Task: estimate the r2SCAN result for Ag2GaBO4 (space group I-4) (+1.5% biaxial strain in the (001) plane).
Answer: computed smallest valence-to-conduction band gap at the same k-point 1.219 eV

Q: What does HSE06 give for CuAlTe2 (space group R3m) (+1.5% uniaxial strain along [1-100])?
A: The minimum optical phonon frequency ω$_{min}$ at the Γ point (imaginary modes negative) is 42.21 cm-1.

Task: estimate the LDA result for AlGa$_2$ZnBa (space group No. 119).
Answer: formation enthalpy -0.40 eV atom⁻¹

Q: What does BEEF-vdW give for MoPbF$_6$ (space group No. 148)?
A: The magnetization M is 0.25 μB/atom.

Q: What does BEEF-vdW give for In$_3$LiSc$_3$Si$_2$ (space group No. 189)?
A: The density of states N(E) averaged over approximately E$_F$ ± 0.2 eV is 0.453 states/eV per atom.

Task: estimate the HSE06 result for AlGaCaS$_4$ (space group No. 125) (constrained to the SrGaAlS$_4$ lattice).
Answer: nearest-neighbor distance averaged over all atoms 2.388 angstrom and mean bond length between the Ca site and its 8 nearest neighbours 3.150 angstrom

Q: What does LDA give for Pb$_4$MgTe$_4$Se (space group No. 12)?
A: The formation enthalpy is -0.48 eV atom⁻¹.

Q: What does MACE-MPA-0 (machine-learned potential) give for Ba2CdB2O6 (space group C2/m)?
A: The formation enthalpy is -2.59 eV atom⁻¹.